{"compound": "Ag3Ni2Sc3", "space_group": "No. 189", "method": "r²SCAN", "nearest-neighbour bond length d(Sc–Ni) [Å]": 2.65, "nearest-neighbour bond length d(Ni–Ag) [Å]": 2.78}
{"compound": "ordered Nb7W0.5Mo0.5", "space_group": "No. 65", "method": "r²SCAN", "nearest-neighbour bond length d(Nb–Mo) [Å]": 2.77, "nearest-neighbour bond length d(Nb–W) [Å]": 2.77, "smallest niobium–niobium separation d_min [Å]": 2.84}
{"compound": "GaIr6Ti5", "space_group": "No. 71", "method": "r²SCAN", "nearest-neighbour bond length d(Ir–Ga) [Å]": 2.61, "nearest-neighbour bond length d(Ti–Ir) [Å]": 2.64}
{"compound": "NbO6RaSrY", "space_group": "No. 15", "method": "r²SCAN", "nearest-neighbour bond length d(Nb–O) [Å]": 1.99, "nearest-neighbour bond length d(Y–O) [Å]": 2.24, "nearest-neighbour bond length d(Sr–O) [Å]": 2.64, "nearest-neighbour bond length d(Ra–O) [Å]": 2.87}
{"compound": "Cs2H6HgPt", "space_group": "No. 164", "method": "r²SCAN", "nearest-neighbour bond length d(Pt–H) [Å]": 1.64, "nearest-neighbour bond length d(Cs–H) [Å]": 3.09, "nearest-neighbour bond length d(Hg–H) [Å]": 3.37}
{"compound": "AgZn8Ga2", "space_group": "C2/m", "method": "r²SCAN", "nearest-neighbour bond length d(Zn–Ga) [Å]": 2.48, "smallest zinc–zinc separation d_min [Å]": 2.49, "nearest-neighbour bond length d(Ag–Zn) [Å]": 2.59}
{"compound": "CoGe4Ir", "space_group": "No. 123", "method": "r²SCAN", "nearest-neighbour bond length d(Co–Ge) [Å]": 2.43, "nearest-neighbour bond length d(Ir–Ge) [Å]": 2.56}
{"compound": "HfLi2Pd2", "space_group": "No. 139", "method": "r²SCAN", "smallest lithium–lithium separation d_min [Å]": 2.72, "nearest-neighbour bond length d(Hf–Pd) [Å]": 2.77}